compound	space group	case	method	remark	result
water attack on cluster-modeled SiO2 (SiF3-OSiH3) with Si-O bond rupture in aqueous solution	-	1 further explicit water, in pure water, associative path	DLPNO-CCSD(T)/CBS//B3LYP-D4 plus ωB97M-V/SMD solvation	this method missed its lab check	activation free energy at 25 °C (largest rise from the reactants or any earlier minimum) 66.1 kJ/mol; log10 k (Eyring, per bond, k in s⁻¹, 25 °C, pure water) 1.2
loss of H⁺ and H2O from [Hg(NO3)(H2O)5]⁺ to give [Hg(NO3)(OH)(H2O)3] in water	-	ligand, in any protonation state: nitrate	ωB97M-V/SMD//B3LYP-D4 with 12 explicit outer waters	this method missed its lab check; the method's mean absolute error on like measurements is 1.6 log units	pKa (25 °C) 6.8; Δ_rG° at 25 °C 39.0 kJ/mol
tetragonal PbTiO3	-	potassium replacing titanium	r2SCAN with HSE06 band edges	a further charge may be stable	most positive stable charge -1 e; lower limit of the stable charge states -3 e
regular Ge-O bond near the interface of GeO2 on Ge(001)	-	1.4 Å into the amorphous GeO2 from interface 1, total charge 0, reaction: Ge-O + H2 → Ge-H + H-O	DFT-r2SCAN	one path at one site in one model; may include a change elsewhere in the stack; only H's modes are counted; not checked against measurements	ΔE_ZPE‡ (forward, H) 0.013 eV; zero-point energy contribution to the forward reaction barrier for deuterium 0.009 eV; ΔZPE‡_rev (H) -0.159 eV; zero-point vibrational energy correction to the reverse activation barrier, deuterium isotope -0.113 eV; ZPE correction to the reaction energy (H) 0.172 eV; ΔE_ZPE (reaction, D) 0.122 eV
Cr-doped Σ11 (113)[1-10] symmetric tilt grain boundary in fcc Cu	-	Γ = 1/0.85 atoms/nm²	RPBE	the same calculation in r2SCAN missed its lab check	E_seg at the most favorable segregation site, relative to a substitutional site in bulk Cu (negative if bound) -0.07 eV
a-In–Ga–Zn–O with cation ratio In:Ga:Zn = 3:1:1	-	O atom (bonded to 2 In and 1 Ga; to 2 In, 1 Ga and 1 Zn without the defect; 2.29 Å from the defect) at an O vacancy (charge +2; the missing O was bonded to 1 In and 2 Ga; nearest metals Ga at 2.1 Å, Ga at 2.2 Å, In at 2.8 Å, In at 3.4 Å and In at 3.5 Å)	LAK on r2SCAN geometries	such values missed their lab check; a learned potential made the glass	¹⁷O QCC (C_Q) 4.53 MHz
ZnInGaO4	R3m, rhombohedral	arsenic replacing gallium, ordered cell, neutral defect density 1e20 cm⁻³	HSE06 (partly with r2SCAN force constants) + T-matrix and Boltzmann transport	the same calculation in r2SCAN missed its lab check; the real, disordered material conducts heat much less well	mean phonon relaxation rate due to defect scattering at 0.5 THz 0.073 ns⁻¹; mean phonon relaxation rate due to defect scattering at 1 THz 1.6 ns⁻¹; mean phonon relaxation rate due to defect scattering at 1.5 THz 18 ns⁻¹
sapphire (Al2O3)	-	hafnium replacing aluminum, charge state -1	DFT-r2SCAN	-	d(Hf–O) for the 3 closest O atoms 2.02 Å; spring constant along the Hf–O axis for each of the 3 nearest O atoms 13.1 eV/Å²; distance from Hf to each of its 4th through 6th closest O neighbors 2.21 Å; radial spring constant between hafnium and the 4th to 6th closest oxygen atoms 4.7 eV/Å²